DFT results

amorphous Si42Se58 by r2SCAN meta-GGA (remark: a learned potential made the glass) → static relative permittivity ε<sub>r</sub> 6.28